With PBEsol, we obtain for Fe₄Co₂SiGe (P4̄m2) (superlattice period 1 + 1) a refractive index at 589 nm of 3.148 and a refractive index at 193 nm of 1.912.

With LDA, we obtain for Ti₃S (Cmcm) an electronic DOS in a window of about ±0.4 eV centered on the Fermi energy of 0.868 states/eV per atom.

Calculations on LaCoGeP (P4/nmm) with PET-OMat-S (machine-learned potential) yield a formation energy of -0.82 eV per atom.

With LDA, we obtain for a free-standing 2D crystal of GaAlSeS (bilayer, parallel stacking, Se over Se) (remark: doubtful) an EA of 3.68 eV.

With r2SCAN, we obtain for CdZn₅Se₃S₃ (R3) (superlattice period 1 + 1) a hole effective mass (harmonic mean over directions) of 0.371 m_e.

Calculations on a free-standing 2D crystal of Sb₂S₂Te (bilayer, parallel stacking, S over Sb) with TASK yield an EA of 4.42 eV.

With SCAN+rVV10, we obtain for YRhIn₂ (Cmcm) an electronic DOS in a window of about ±0.4 eV centered on the Fermi energy of 0.510 states/eV per atom.

With N12, we obtain for Lu2MnNi2 (Immm) an electronic DOS in a window of about ±0.4 eV centered on the Fermi energy of 0.967 states/eV per atom, a spin polarisation in the vicinity of the Fermi level of -21.61 % and a largest atomic spin magnetic moment of 2.589 μB.

With v2-sregTM, we obtain for ordered ZnSe₀.₅S₀.₅ (P4/mmm) (superlattice period 3 + 3) an electronic DOS in a window of about ±0.4 eV centered on the Fermi energy of 0.218 states/eV per atom.

With r2SCAN, we obtain for Fe₄MnCoPt₄Ni₂ (P4mm) (superlattice period 2 + 2) an electronic DOS in a window of about ±0.4 eV centered on the Fermi energy of 0.693 states/eV per atom, a spin polarisation in the vicinity of the Fermi level of -59.10 % and a largest atomic spin magnetic moment of 3.852 μB.

With SevenNet-0 (machine-learned potential), we obtain for Nb₆TlIn (P4̄m2) (superlattice period 2 + 2) a bulk modulus of 155 GPa.

With r2SCAN, we obtain for barium carbide (BaC₂) (C2/m) a V/N of 23.4 A^3/atom.

Calculations on BaSrGa₆Al₂ (P4mm) (superlattice period 1 + 1) with r2SCAN yield a calculated energy gap of 0.00 eV.

With MACE-MPA-0 (machine-learned potential), we obtain for Hg₂SnGeAs₂P₂ (P4̄) (superlattice period 2 + 2) a formation energy of 0.04 eV per atom.

Calculations on Hg3ZnSeSTe2 (P3m1) (1 + 1 superlattice) with WC yield a V/N of 29.2 A^3/atom.

With PBEsol, we obtain for MoAu₃ (I4/mmm) an electronic DOS in a window of about ±0.4 eV centered on the Fermi energy of 0.844 states/eV per atom, a spin polarisation in the vicinity of the Fermi level of 21.13 % and a largest atomic spin magnetic moment of 0.761 μB.